Simulation summary

At the HSE06 on r²SCAN geometries level, a Ga atom (bonded to 4 O; 3.90 Å from the defect) (the lower in coupling of 2 such) at an O vacancy (charge 0; the missing O was bonded to 1 In and 2 Ga; nearest metals Ga at 1.7 Å, Ga at 1.8 Å, In at 2.6 Å, In at 3.2 Å and Zn at 3.5 Å) in amorphous In-Ga-Zn oxide (In:Ga:Zn = 2:3:1) (remark: such values missed their lab check; a learned potential made the glass) shows a ⁷¹Ga C_Q of -9.1 MHz.